Calculated properties

rev-vdW-DF2 run on splitting of CCCC(ads) into 2 C2(ads) fragments over Si-terminated tetragonal MoSi2 (112) (remark: this method missed its lab check; the saddle has no imaginary mode on a rigid slab; the surface itself rearranges; the barrier may be too low, as DFT didn't follow the whole path) finished: barrier height from the adsorbed reactant to the transition state = 1.86 eV